First-principles data

HISS run on La₂PdAgGe₂(112̄0) surface in P6̄m2, hexagonal, 4.4-Å-thick slab finished: density of states N(E) averaged over approximately EF ± 0.2 eV = 0.731 states/eV per atom
DFT-HSE06 run on Ta₃Ge₂(1 0 0) surface in P4/mbm, tetragonal, 10.2-Å-thick slab finished: density of states N(E) averaged over approximately EF ± 0.2 eV = 0.358 states/eV per atom
DFT-HSE06 run on BaMgAu₂Al₂ in P3̄m1, trigonal finished: density of states N(E) averaged over approximately EF ± 0.2 eV = 0.338 states/eV per atom
vdW-DF-C09 run on Mg3La in P63/mmc finished: density of states N(E) averaged over approximately EF ± 0.2 eV = 0.951 states/eV per atom
rVV10 run on Ta₄W in I4/m, tetragonal finished: density of states N(E) averaged over approximately EF ± 0.2 eV = 1.054 states/eV per atom
r2SCAN+SOC run on TaNb₂ in I4/mmm, tetragonal finished: density of states N(E) averaged over approximately EF ± 0.2 eV = 1.407 states/eV per atom, mean carrier speed at the Fermi energy = 4.680 10⁵ m/s
r2SCAN+D4 run on AgCuAl₃(1 1 0) surface in I4mm, tetragonal, 4.0-Å-thick slab (remark: doubtful) finished: density of states N(E) averaged over approximately EF ± 0.2 eV = 0.419 states/eV per atom
SG4 run on BaSrGe3 in Cmcm finished: density of states N(E) averaged over approximately EF ± 0.2 eV = 0.526 states/eV per atom
DFT-PBEsol run on TaFeRhZn in F4̄3m, cubic finished: density of states N(E) averaged over approximately EF ± 0.2 eV = 0.185 states/eV per atom, mean carrier speed at the Fermi energy = 3.052 10⁵ m/s, shear modulus (VRH average) = 103.2 GPa, modulus of elasticity (Hill average) = 270.9 GPa, elastic stiffness c11 = 343.0 GPa, elastic stiffness c12 = 188.8 GPa
DFT-r2SCAN run on V₂Pt₃Pd(0 1 0) surface in Cmmm, orthorhombic, 11.4-Å-thick slab finished: density of states N(E) averaged over approximately EF ± 0.2 eV = 0.793 states/eV per atom, spin polarisation near the Fermi level = 52.82 %, maximum local spin moment = 2.092 μB
SOGGA run on ordered Zr₀.₆Ti₀.₄N(0 1 0) surface in Immm, orthorhombic, 6.7-Å-thick slab (remark: doubtful) finished: density of states N(E) averaged over approximately EF ± 0.2 eV = 0.446 states/eV per atom
DFT-HSE06 run on Pt2Cu in Cmcm, (010) surface, 11.5 Å film finished: density of states N(E) averaged over approximately EF ± 0.2 eV = 0.644 states/eV per atom
DFT-HSE06 run on Y₂NiIn in P4/mmm, tetragonal finished: density of states N(E) averaged over approximately EF ± 0.2 eV = 0.401 states/eV per atom
DFT (LDA) run on PdCu₄(0 1 0) surface in C2/m, monoclinic, 3.7-Å-thick slab finished: density of states N(E) averaged over approximately EF ± 0.2 eV = 0.350 states/eV per atom
PBEsol+D3(BJ) run on Mg₄In₄Sn(0 0 1) surface in I4/mmm, tetragonal, 4.4-Å-thick slab finished: density of states N(E) averaged over approximately EF ± 0.2 eV = 0.511 states/eV per atom
HISS run on D019 Ti₃Sn(101̄1) surface, 6.9-Å-thick slab finished: density of states N(E) averaged over approximately EF ± 0.2 eV = 0.611 states/eV per atom
BEEF-vdW run on Ti₄RhPd in P4/mmm, tetragonal finished: density of states N(E) averaged over approximately EF ± 0.2 eV = 0.715 states/eV per atom
r2SCAN+rVV10+SOC run on Ti2TaW2Mo4 in C2/m, (100) surface, 12.7 Å film finished: density of states N(E) averaged over approximately EF ± 0.2 eV = 0.843 states/eV per atom
DFT-r2SCAN run on K₂IrBr₆(0 0 1) surface in C2/m, monoclinic, 5.9-Å-thick slab finished: density of states N(E) averaged over approximately EF ± 0.2 eV = 0.469 states/eV per atom, spin polarisation near the Fermi level = -86.14 %, maximum local spin moment = 0.598 μB
DFT-PBEsol run on In₂GaTe₂Se(1 0 0) surface in I4mm, tetragonal, 6.3-Å-thick slab finished: density of states N(E) averaged over approximately EF ± 0.2 eV = 0.304 states/eV per atom
r2SCAN+rVV10 run on RhCo₂Pt(1 0 0) surface in I4̄m2, tetragonal, 5.5-Å-thick slab finished: density of states N(E) averaged over approximately EF ± 0.2 eV = 0.955 states/eV per atom, maximum local spin moment = 2.218 μB
BLYP run on Sr3Mg2 in P4/mmm, (101) surface, 12.3 Å film (remark: doubtful) finished: density of states N(E) averaged over approximately EF ± 0.2 eV = 1.011 states/eV per atom
DFT-r2SCAN run on ordered Mg₀.₅Zn₀.₅Pd in P4/mmm, tetragonal finished: density of states N(E) averaged over approximately EF ± 0.2 eV = 0.246 states/eV per atom, mean carrier speed at the Fermi energy = 9.879 10⁵ m/s
DFT-PBEsol run on Hf3Fe2Cu in P4/mmm, (110) surface, 8.7 Å film finished: density of states N(E) averaged over approximately EF ± 0.2 eV = 0.801 states/eV per atom